First-principles data

MACE-MPA-0 (machine-learned potential) gives BaSrCd4As4 (space group P-3m1) (1 + 1 superlattice) a mean atomic volume of 27.4 A^3/atom.
PBEsol+D3(BJ) predicts that tetragonal F8 Mg1 Sr2 Zn1 (space group P4/mmm) ((2+2) SL) has an effective mass of electrons of 0.67 m_e.
r2SCAN predicts that orthorhombic Cd2 Pd1 Zn1 (space group Pmm2) has a mean atomic volume of 17.3 A^3/atom.
rev-vdW-DF2 predicts that hexagonal Au3 Mg1 (space group P6_3/mmc) (remark: doubtful) has a D(E) averaged from about 0.4 eV below to about 0.4 eV above EF of 0.305 states/eV per atom.
PBEsol predicts that cubic Ba1 Mn1 O6 Sr1 W1 (space group F-43m) ((1+1) SL) has a total magnetic moment per atom of 0.48 μB per atom.
HSE06@PBE predicts that trigonal I6 Mg1 Sn2 (space group P-31m) has a computed band-gap energy of 1.79 eV.
PBEsol predicts that trigonal C1 W1 Zr1 (space group P3m1) has a density of 11.24 g cm⁻³, a mean nearest-neighbour (NN) spacing of 2.180 Å, a unit cell dimension a of 3.116 Å, a lattice constant c of 5.041 Å and an average nearest-neighbor distance around Zr (CN = 3) of 2.267 Å.
PBE gives orthorhombic Bi2 Na2 S3 Se1 (space group Imm2) a unit cell dimension a of 5.725 Å, a b of 5.795 Å, a lattice constant c of 11.95 Å, a density of 5.354 g cm⁻³, a mean nearest-neighbour (NN) spacing of 2.838 Å and an average nearest-neighbor distance around Bi (CN = 6) of 2.874 Å.